rhombohedral Mg3TeO6 (R-3, No. 148), wavelength: 213, thickness: 1200, diameter: 40, bias: 3, gap: HSE06, bands: semilocal, electron mobility: 36 / a device simulation on DFT inputs (remark: with an input set by hand) / photodiode electron mobility μ_n: 36.0 cm² V⁻¹ s⁻¹
tetragonal copper indium aluminum selenide (Cu2InAlSe4) (I-4, No. 82) / r2SCAN with the gap of HSE06, with independent particles / 193 nm k value of the film: 1.41 / refractive index n of the film at 193 nm: 2.34
triclinic strontium niobium oxide (Sr14Nb6O29) (P1, No. 1) / a learned potential, harmonic, on a structure that the potential relaxed and DFT didn't / lowest Γ-point optical phonon frequency from a machine-learned potential (negative if imaginary): 28 cm^-1 / ω_max(Γ) (MLIP, no LO-TO splitting): 808 cm^-1 / MLIP-predicted frequency of the softest cell-doubling mode (negative for an unstable mode): -24 cm^-1 / MLIP minimum phonon frequency ω_min (negative if imaginary, otherwise 0): -24 cm^-1 / phonon ω_max (MLIP): 814 cm^-1
defect chalcopyrite CdAl2Te4 (I-4), (100) surface / r2SCAN / surface formation energy: 0.42 J/m²
tetragonal YPt2B2C (I4/mmm, No. 139) / r2SCAN / formation energy: -0.70 eV atom⁻¹
orthorhombic intermetallic Y2Mg3In3 (Pmmm, No. 47) / r2SCAN / total magnetic moment per atom: 0.00 Bohr magnetons per atom
zinc-blende BePo (F-43m) / G0W0 with spin-orbit coupling / calculated bandgap: 1.89 eV
Cs2PbO2 (P-1) / r2SCAN+rVV10 / mean atomic volume: 27.6 Å^3/atom
tetragonal intermetallic Ta4FeGa (P4/mcc, No. 124) / r2SCAN / formation energy: -0.16 eV atom⁻¹
orthorhombic niobium nickel arsenide (NbNiAs2) (Pnma, No. 62) / r2SCAN / formation energy: -0.55 eV atom⁻¹
monoclinic Ca6SeS5 (C2/m, No. 12) / HSE06 / phonon thermal conductivity in the direction of highest conductivity at 300 K from HSE06 Boltzmann transport calculations: 10.00 W/m-K
orthorhombic manganese palladium germanide (MnPd3Ge2) (Pnma, No. 62) / r2SCAN / mean atomic volume: 15.1 Å^3/atom